rocksalt MgO, coherent epitaxial (001) film on NbN substrate, space group I4/mmm, axes a_pc ≤ b_pc / LDA (remark: the same calculation in PBEsol on the r2SCAN+rVV10 structure missed its lab check) / optical dielectric constant ε_opt (E ∥ a) 3.25 / clamped-ion permittivity along the b axis 3.25 / optical-frequency dielectric constant for E ∥ c 3.07
rock-salt BeO, stress-free, space group Fm-3m, pseudocubic axes a ≤ b ≤ c / LDA (remark: the same calculation in PBEsol on the r2SCAN+rVV10 structure missed its lab check; the rock-salt cell is probably only metastable) / optical dielectric constant ε_opt (E ∥ a) 3.66 / clamped-ion permittivity along the b axis 3.66 / optical-frequency dielectric constant for E ∥ c 3.66
TiO2 (rutile phase, 8-f.u. supercell, 1 Ti replaced with Hf), fully strained epitaxial (110) film on SnO2, monoclinic Cm phase, ideal rutile axes, a ≤ b / PBEsol on r2SCAN+rVV10 geometries (remark: this method missed its lab check; functionals give different space groups; for one orientation of the dopants) / optical dielectric constant ε_opt (E ∥ a) 6.40 / clamped-ion permittivity along the b axis 6.40 / optical-frequency dielectric constant for E ∥ c 7.12
perovskite (SrTiO3)_4 containing 1 substitutional Ba at Sr positions, (001) film clamped to the lattice of SrMoO3, space group Pmm2, pseudocubic axes a ≤ b / PBEsol on r2SCAN+rVV10 geometries (remark: this method missed its lab check; for one orientation of the dopants) / optical dielectric constant ε_opt (E ∥ a) 5.92 / clamped-ion permittivity along the b axis 5.92 / optical-frequency dielectric constant for E ∥ c 6.27